DFT results

Si-Cl bond cleavage in Si(SiH3)3-Cl (cluster model of halogen-etched Si) by aqueous HF2⁻, 2 further explicit waters, etchant at 1 mol/L, associative path by r²SCAN-D4/SMD//B3LYP-D4 (remark: this method missed its lab check; no saddle was found, so a constrained structure stands in for it) → Gibbs free energy of TS2 (Si–Cl bond cleavage) relative to the separated reactants at 25 °C -2.0 kJ mol⁻¹
the aqueous cleavage of the Si-C bond of Si(CH3)(OH)2-CH3 (a cluster model of a low-k organosilicate) by HF, 3 further explicit waters, etchant at 1 mol/L, dissociative path by ωB97M-V/C-PCM//B3LYP-D4 (remark: this method missed its lab check; no saddle was found, so a constrained structure stands in for it) → ΔG(TS2) vs. separated reactants (Si–F formation, 2 H transfers, 25 °C) 117.4 kJ mol⁻¹
the aqueous cleavage of the Ti-N bond of Ti(OH)3-NHTi(OH)3 (a cluster model of the oxidised surface of a nitride of Ti) by HF, 3 further explicit waters, etchant at 1 mol/L, a path on which the metal first binds the new group by ωB97M-V/C-PCM//B3LYP-D4 (remark: this method missed its lab check; no saddle was found, so a constrained structure stands in for it; includes the metal's uptake of water; the metal may hold too few waters; forms with a further bridge, which can be much lower, were left out) → Gibbs free energy of TS2 (Ti–N bond cleavage) relative to the separated reactants at 25 °C -57.7 kJ mol⁻¹
cleavage of the Mo–O bond by aqueous F⁻ in the MoO2(OH)-OMoO2OH cluster model of MoO3, 6 further explicit waters, etchant at 1 mol/L, a path on which the metal first binds the new group by ωB97M-V/SMD//B3LYP-D4 (remark: this method missed its lab check; no saddle was found, so a constrained structure stands in for it; includes the metal's uptake of water; the metal may hold too few waters; forms with a further bridge, which can be much lower, were left out) → Gibbs free energy of TS2 (Mo–O bond cleavage) relative to the separated reactants at 25 °C -20.7 kJ mol⁻¹
breaking of the Si-Si bond in SiH(NH2)2-SiH3 by HF in water (silicon-rich nitride modelled as a cluster), 3 further explicit waters, etchant at 1 mol/L, associative path by ωB97M-V/C-PCM//B3LYP-D4 (remark: this method missed its lab check; in ωB97M-V/SMD it lies below a neighboring minimum, so is no barrier from that side) → relative Gibbs energy of TS2 (2 H transfers, 25 °C, separated reactants = 0) 14.0 kJ mol⁻¹
reaction of Si(OH)2F–OSiH3 (model compound for SiO2) with H3PO4 and the H3O⁺ ion that cleaves the Si–O linkage in water, 3 further explicit waters, etchant at 1 mol/L, its parts already together, associative path by ωB97M-V/SMD//B3LYP-D4 (remark: this method missed its lab check; in ωB97M-V/SMD it lies below a neighboring minimum, so is no barrier from that side) → relative Gibbs energy of TS2 (2 H transfers, 25 °C, separated reactants = 0) 68.3 kJ mol⁻¹, TS3 free energy vs. free reactants (Si-O bond rupture, 25 °C) 67.8 kJ mol⁻¹
aqueous-phase rupture of the Ge–N linkage in GeF3-NHGe(OH)3, a molecular model of surface-oxidised germanium nitride, by H2O2 whose O–O bond stays unbroken, 3 further explicit waters, etchant at 1 mol/L, associative path by LC-ωPBE-D3(BJ)/SMD//B3LYP-D4 (remark: this method missed its lab check; in ωB97M-V/SMD it lies below a neighboring minimum, so is no barrier from that side) → TS2 free energy referenced to the free reactants (H-transfer step, T = 25 °C) 0.9 kJ mol⁻¹, ΔG (separated reactants → TS5, H transfer, T = 25 °C) -40.8 kJ mol⁻¹
aqueous cleavage of the Ge-O bond of Ge(GeH3)3-OGeH3 (a cluster model of germanium's native oxide) by HF with H3O⁺, 3 further explicit waters, etchant at 1 mol/L, its parts already together, associative path by ωB97M-V/C-PCM//B3LYP-D4 (remark: this method missed its lab check; no saddle was found, so a constrained structure stands in for it) → Gibbs free energy of TS2 (Ge–O bond cleavage) relative to the separated reactants at 25 °C 14.2 kJ mol⁻¹
NH3-assisted hydrolysis of the Si–N bond in the silicon nitride cluster model Si(NH2)(OH)2-NHSiH3 in aqueous solution, 3 further explicit waters, etchant at 1 mol/L, associative path by ωB97M-V/SMD//B3LYP-D4 (remark: this method missed its lab check; in ωB97M-V/SMD it lies below a neighboring minimum, so is no barrier from that side) → TS2 free energy referenced to the free reactants (H-transfer step, T = 25 °C) 15.1 kJ mol⁻¹, ΔG(TS5, Si-N breaking) at 25 °C relative to separated reactants 19.9 kJ mol⁻¹
aqueous cleavage of the Si-N bond of Si(SiH3)3-NHSiH3 (a cluster model of silicon-rich nitride) by HF with H3O⁺, 3 further explicit waters, etchant at 1 mol/L, its parts already together, associative path by r²SCAN-D4/SMD//B3LYP-D4 (remark: this method missed its lab check; no saddle was found, so a constrained structure stands in for it) → Gibbs free energy of TS2 (Si–N bond cleavage) relative to the separated reactants at 25 °C 12.9 kJ mol⁻¹
the aqueous cleavage of the Si-C bond of Si(OH)-CH2 at a corner of the cage Si4(CH2)6, whose other corners bear H (a cluster model of SiC) by water, 3 further explicit waters, in pure water, dissociative path by r²SCAN-D4/SMD//B3LYP-D4 (remark: this method missed its lab check; no saddle was found, so a constrained structure stands in for it) → ΔG‡(TS2) with respect to the separated reactants for Si–O bond formation at 25 °C 94.6 kJ mol⁻¹
the aqueous cleavage of the In-O bond of InF2(H2O)-OIn(OH)2(H2O) (a cluster model of In2O3) by H2O2 (keeping its O-O bond), 3 further explicit waters, etchant at 1 mol/L, a path on which the metal first binds the new group by ωB97M-V/SMD//B3LYP-D4 (remark: this method missed its lab check; in ωB97M-V/SMD it lies below a neighboring minimum, so is no barrier from that side; includes the metal's uptake of water; the metal may hold too few waters; forms with a further bridge, which can be much lower, were left out) → TS2 free energy referenced to the free reactants (H-transfer step, T = 25 °C) -70.9 kJ mol⁻¹